Simulation summary

rev-vdW-DF2 gives hafnium ditelluride (HfTe2) in P6_3mc, no. 186 an average DOS within approximately ±0.2 eV of the Fermi level of 0.298 states/eV per atom, a polycrystalline shear modulus in the Voigt-Reuss-Hill approximation of 16.94 GPa, a Hill Young's modulus EH of 41.83 GPa, a single-crystal elastic constant C11 of 71.89 GPa, a single-crystal elastic constant C12 of 14.63 GPa and a single-crystal elastic constant C13 of 10.74 GPa. DFT-HSE06 predicts that Fe3Ir8 in C2/m, no. 12 (+2.25% shear deformation between [001] and [010]) has a theoretical energy gap of 0.00 eV. rev-vdW-DF2 predicts that S8Ta2VW in Imm2, no. 44 has an average DOS within approximately ±0.4 eV of the Fermi level of 0.567 states/eV per atom. LAK gives cubic double perovskite strontium aluminum niobate ((001) biaxial strain, ε∥ = +3%, ε⊥ = 0) (remark: doubtful) an electron band mass of 1.07 m0.